Formula  Case  Method  Remark  Quadrupole interaction constant C_Q of the ⁷¹Ga nucleus [MHz]
amorphous InGaZnO4 (a-InGaZnO4)  Ga atom (bonded to 4 O at 1.78 to 1.94 Å), no defects, quench #1  r²SCAN with semicore states  such values missed their lab check; a learned potential made the glass  26.2